DFT results

crystal  symmetry  system  method  remark  result
4H-NbSe2  P-6m2  Bi substituting for Se (site 4 of 4), 1 in 24  rev-vdW-DF2  doubtful: the average over energy may be far from the value at the Fermi level itself, and can even change the other way  density of electronic states g(E) within roughly 0.4 eV on either side of the Fermi level 0.752 states/eV per atom
Ga7Te10  R32  Mn substituting for Ga (site 1 of 3), 1 in 14  DFT (PBEsol)  doubtful: the moment doesn't fit the electron count, so bands are partly filled on this k-mesh  net magnetic moment of the simulation cell (spin only) 4.25 Bohr magnetons; highest spin magnetic moment among all atomic sites 3.919 Bohr magnetons
RbAg3Se2  C2/m  -  MACE-MPA-0 (machine-learned potential)  -  ΔHf -0.44 eV per atom
TaRuFeAl  F-43m  -  DFT (r2SCAN)  -  hole eff. mass (directional harmonic avg.) 0.397 m0
gamma-InSe  -  Li(In) (site 2 of 2), 1 in 14  DFT-LDA  -  calculated E_LUMO − E_HOMO 0.000 eV
HgTeSe2  C2/m  -  r2SCAN+D3(BJ)  -  calculated largest gap near EF 0.570 eV; calculated E_LUMO − E_HOMO 0.570 eV
Mn3FeBC3  Pm  -  MACE-MPA-0 (machine-learned potential)  -  average volume per atom 8.0 A^3/atom
SrGeSe3  C2/m  (001) surface, 4.7 Å film  MS-B86bl  -  electron affinity (EA) 3.24 eV
Rb2Se5  C2/m  (0 1 0) facet, 17.0 Å film  hybrid DFT (HSE06)  -  calculated smallest direct gap 1.579 eV
FrTlCl3  Fm-3m  (1 1 0) facet, 11.7 Å film  DFT (PBEsol)  -  ionization potential 5.91 eV
ordered Sn0.4Ge0.3Si0.3  Cm  Pb(Ge) (site 1 of 3), 1 in 9  HISS  doubtful: the average over energy may be far from the value at the Fermi level itself, and can even change the other way  density of electronic states g(E) within roughly 0.4 eV on either side of the Fermi level 0.072 states/eV per atom
CdRhF6  R-3  Rh(i)^{×}, 32-atom cell, from the pure elements  DFT (r2SCAN)  -  formation enthalpy -0.74 eV
HfZrTi2Si8  Pm  W(Ti) (site 1 of 2), 1 in 4  DFT (r2SCAN)  -  density of electronic states g(E) within roughly 0.4 eV on either side of the Fermi level 0.346 states/eV per atom
Nb2ZnAl3  P6_3/mmc  (10-10) facet, 13.3 Å film  PET-MAD-S 1.6 (machine-learned potential)  -  surface energy γ 1.90 J/m2
Hf5C4N  C2/m  (1 0 0) facet, 9.4 Å film  HISS  -  calculated energy gap 0.00 eV
HfZr4Zn5  P4/mmm  -  hybrid DFT (HSE06)  -  calculated E_LUMO − E_HOMO 0.000 eV